{"compound": "isolated Ti adatom on C49-type TiSi₂(110) with Si termination", "system": "most stable rearrangement of the surface atoms found with 1×1 periodicity", "method": "RPBE", "remark": "not checked against measurements; its lowest form is Si vacancy plus Ti on Si's site plus 2 × Si adatom; a lower form of the defect may exist; uses lower magnetic states in which it wasn't relaxed; this form of the face wouldn't be stable in equilibrium", "E_f^eff at 300 °C (relative to stoichiometric bulk) [eV]": 1.04}